DFT results

| crystal | system | functional | remark | out-of-plane electric field in the film (negative if it opposes the polarization) [MV/cm] |
|---|---|---|---|---|
| short-circuited MoSi₂(110)/wurtzite Al₀.₈₆B₀.₁₄N(0001)/MoSi₂(110) capacitor | 8 cation planes thick, ordered alloy with zigzag chains of the rarer cation, tetragonal MoSi2 strained to fit the film, abrupt single-domain model | RPBE on r2SCAN+rVV10 geometries | not checked against measurements; an electrode reconstructed | -1.9 |